Calculated properties

Calculations on the antipolar Pbca phase of HfO2 with Ca and Nb substituted on 6.25% and 12.5% of the cation sites, respectively (stress-free, one quasi-random Hf26Nb4Ca2O64 cell) with HSE06 on r2SCAN+rVV10 geometries (remark: not checked against measurements) yield an offset of the highest occupied level from that of the polar Pca2_1 phase, aligned at the anions of 0.32 eV and a CBM relative to the polar Pca21 phase's CBM, anion-aligned of -0.17 eV.